## Sc2VO4(AsO4) [I-4m2], (100) slab, top layer 2 O, then Sc2VO4As
r2SCAN results
filled surface states above valence top: 0.38 eV
tensile surface stress averaged over directions: 2.0 N/m

## SrLuCuSe3 [Cmcm], (011) slab, top layer Cu, then Se
r2SCAN results
filled surface states above valence top: 0.51 eV
tensile surface stress averaged over directions: 1.0 N/m

## Ti(AsO4)F [C2/c], (101) surface, ending in 0.5 F (out of TiAsF) over O, O, TiAsF0.5 (out of TiAsF) and O
r2SCAN results
filled surface states above valence top: 1.22 eV
tensile surface stress averaged over directions: 1.3 N/m

## Pb3(PO4)2 [C2/c], (11-1) surface, ending in O over PbO3
r2SCAN results
filled surface states above valence top: 0.11 eV
tensile surface stress averaged over directions: 0.5 N/m

## ScMoF6 [Fm-3m], (100) slab, top layer a half layer of F, then ScMoF4 and 2 F
r2SCAN+U results
filled surface states above valence top: 0.86 eV
tensile surface stress averaged over directions: 0.5 N/m

## reidite (ZrSiO4), (001) slab, top layer 2 O, then ZrSi
r2SCAN results
filled surface states above valence top: 0.19 eV
tensile surface stress averaged over directions: 3.9 N/m

## Ag2Te4O11 [P-1], (010) surface, ending in 2 O over O
r2SCAN results
filled surface states above valence top: 0.18 eV
empty surface states below conduction bottom: 0.48 eV
tensile surface stress averaged over directions: 0.6 N/m

## NaS2 [I-42d], (001) slab, top layer Na, then 2 S and 2 S
r2SCAN results
filled surface states above valence top: 0.14 eV
tensile surface stress averaged over directions: 0.1 N/m

## double perovskite Sr2ScNbO6 [P2_1/c], (10-1) slab, top layer O, then O and O
r2SCAN results
filled surface states above valence top: 0.36 eV
tensile surface stress averaged over directions: 0.9 N/m

## SbAsSe3 [P2_1/m], (012) slab, top layer a half layer of Se, then As
r2SCAN+rVV10 results
filled surface states above valence top: 0.11 eV
tensile surface stress averaged over directions: -0.4 N/m

## Ca3Mg2Cu2As4 [P-3m1], (10-11) slab, top layer As, then Ca
r2SCAN results
filled surface states above valence top: 0.14 eV
empty surface states below conduction bottom: 0.11 eV
tensile surface stress averaged over directions: 0.1 N/m

## Zr3WN6 [Cmc21], (010) surface, ending in 2 N over N
r2SCAN results
filled surface states above valence top: 0.27 eV
tensile surface stress averaged over directions: 1.2 N/m

## Mn3SiO4F2 [Pnma], (210) slab, top layer Mn, then F (out of OF), O (out of OF) and MnSiO2
r2SCAN+U results
filled surface states above valence top: 0.17 eV
empty surface states below conduction bottom: 0.37 eV
tensile surface stress averaged over directions: -0.1 N/m

## Ba2V3O9 [P2_1], (100) slab, top layer O (out of 3 O), then 2 O (out of 3 O) and V
r2SCAN results
filled surface states above valence top: 0.19 eV
tensile surface stress averaged over directions: 0.2 N/m

## β-SrCN2 [R-3m], (11-20) surface, ending in SrCN2 over SrCN2
r2SCAN results
filled surface states above valence top: 0.39 eV
empty surface states below conduction bottom: 0.21 eV
tensile surface stress averaged over directions: -0.4 N/m

## LiMnFeF6 [P321], (10-10) slab, top layer a half layer of F, then a half layer of F and F
r2SCAN+U results
filled surface states above valence top: 0.18 eV
tensile surface stress averaged over directions: -0.6 N/m

## scheelite GdVO4, (110) slab, top layer a half layer of O, then a half layer of O and GdV
r2SCAN results
filled surface states above valence top: 0.46 eV
tensile surface stress averaged over directions: 1.2 N/m

## Ba3In2(PO4)4 [P2_1/c], (010) slab, top layer 2 O, then O
r2SCAN results
filled surface states above valence top: 0.58 eV
empty surface states below conduction bottom: 0.69 eV
tensile surface stress averaged over directions: 0.2 N/m

## Sr2Ca2As2O [I4/mmm], (116) slab, top layer a half layer of Sr2O, then As
r2SCAN+rVV10 results
filled surface states above valence top: 0.10 eV
tensile surface stress averaged over directions: 0.1 N/m

## BaLaAgTe2S [Cmcm], (100) slab, top layer BaLaAgTe2S, then BaLaAgTe2S
r2SCAN+rVV10 results
filled surface states above valence top: 0.25 eV
tensile surface stress averaged over directions: 0.2 N/m

## SrGeOSe2 [P2_12_12_1], (011) slab, top layer Sr, then Se
r2SCAN results
filled surface states above valence top: 0.74 eV
empty surface states below conduction bottom: 0.74 eV
tensile surface stress averaged over directions: -0.3 N/m

## Ba2TiOF6 [Cc], (010) slab, top layer F, then BaF
r2SCAN results
filled surface states above valence top: 0.20 eV
tensile surface stress averaged over directions: 0.4 N/m

## sinhalite (MgAlBO4), (121) slab, top layer O (out of Mg2BO3), then a half layer of O, 3 O, Mg2BO2 (out of Mg2BO3) and Al4B2O2
r2SCAN results
filled surface states above valence top: 1.60 eV
empty surface states below conduction bottom: 1.13 eV
tensile surface stress averaged over directions: 0.0 N/m

## SrTeO3·H2O [P2_1/c], (110) slab, top layer Te, then H
r2SCAN+rVV10 results
filled surface states above valence top: 0.22 eV
tensile surface stress averaged over directions: 0.2 N/m

## Sr2SiO3Cl2 [I4/m], (101) slab, top layer a half layer of Cl, then Sr, OCl, Sr, Cl, O, a half layer of Cl and SrSi
r2SCAN results
filled surface states above valence top: 0.78 eV
empty surface states below conduction bottom: 0.15 eV
tensile surface stress averaged over directions: 0.6 N/m

## sillimanite (Al2SiO5), (100) slab, top layer 2 O, then AlSi
r2SCAN results
filled surface states above valence top: 0.98 eV
tensile surface stress averaged over directions: 1.5 N/m

## RhSbS [P2_13], (110) slab, top layer S, then Rh
r2SCAN results
filled surface states above valence top: 0.60 eV
empty surface states below conduction bottom: 0.35 eV
tensile surface stress averaged over directions: 0.7 N/m

## Mg2V2O7 [P-1], (01-1) surface, ending in O over O
r2SCAN results
filled surface states above valence top: 1.03 eV
tensile surface stress averaged over directions: 0.8 N/m

## SrSi2O5 [Cmce], (110) slab, top layer a half layer of Si2O4, then SrSiO3, SrSiO3 and Si2O4
r2SCAN results
filled surface states above valence top: 0.41 eV
empty surface states below conduction bottom: 0.11 eV
tensile surface stress averaged over directions: -0.1 N/m

## tetragonal SrZrO3 [I4/mcm], (101) surface, ending in half a plane of SrO over O
r2SCAN results
filled surface states above valence top: 0.45 eV
tensile surface stress averaged over directions: -0.5 N/m

## LiNbF6 [R-3], (10-14) surface, ending in half a plane of F over half a plane of F and LiNbF2
r2SCAN results
filled surface states above valence top: 0.52 eV
empty surface states below conduction bottom: 0.14 eV
tensile surface stress averaged over directions: 0.1 N/m

## Ba3TaAs3O [Pnma], (011) surface, ending in BaAs over BaAs and TaO
r2SCAN+rVV10 results
filled surface states above valence top: 0.19 eV
tensile surface stress averaged over directions: 0.7 N/m